DFT results

compound & symmetry & system & functional & remark & minimum F–Mg interatomic distance in charge state +1 [Å] \\
\hline
ordered Mg$_{0.5}$Zn$_{0.5}$O & Pmc2$_1$ & F interstitial ($\mathrm{F_{i}}$), an ordered alloy & hybrid DFT (HSE06) & the guest may have taken a host atom's site & 2.02 \\